Formula & Space group & Case & Theory & Remark & Mean electron mass [m_e] \\
\hline
tetragonal AgAlGeO4 & I-4 & +2.4% (001) biaxial strain & PBEsol & - & 0.51 \\
cubic K2SiF6 & - & - & PBEsol & - & 0.56 \\
trigonal CaCu2S2 & P-3m1 & - & r2SCAN & - & 0.22 \\
C6H4N2Se & P21/c & at 6 GPa & LDA & doubtful: the result may have an error that comes from the set-up or the analysis & 2.83 \\